Simulation summary

Crystal & Symmetry & System & Functional & Remark & Result \\
\hline
Cd2C3 & C2/m & - & DFT-LDA & - & calculated min. direct gap 0.293 eV \\
AgInSTe & I212121 & - & DFT (PBEsol) & without LO-TO splitting & highest-frequency Γ mode without LO–TO splitting 282 cm^-1 \\
HgSbO2I & P21/m & - & rVV10 & - & formation energy -0.96 eV/atom \\
Zr3FeZn2 & P4/mmm & - & DFT-LDA & - & volume per atom 16.4 Å³ per atom \\
NbSbZr₂ & No. 40 & - & SevenNet-0 (machine-learned potential) & - & lowest zone-center optical phonon frequency (negative if imaginary) 82.40 cm^-1 \\
Ag₂Ca₃Zn & No. 65 & - & r2SCAN meta-GGA & - & volume per atom 24.8 Å³ per atom \\
CoGe₄Pd & No. 166 & - & DFT (PBEsol) & - & formation energy -0.23 eV/atom \\
Cr₂O & No. 164 & on the lattice of V2O & HISS & without LO-TO splitting & highest-frequency Γ mode without LO–TO splitting 470 cm^-1 \\
γ'-CMo & No. 194 & at 4 GPa & r2SCAN meta-GGA & - & (V − V0)/V0 -1.093 % \\
ordered In₀.₂Al₀.₈P₀.₂Sb₀.₈ & No. 160 & - & HSE06 hybrid DFT & - & electron effective mass m* 0.14 mₑ \\
Br₆CaLi₂Pb & No. 146 & - & LC-ωPBE+SOC & - & calculated VBM–CBM gap 8.70 eV \\
BiSbSeTe2 & P2/m & - & SCAN & doubtful: it includes the strain energy of another functional's geometry & formation energy -0.19 eV/atom \\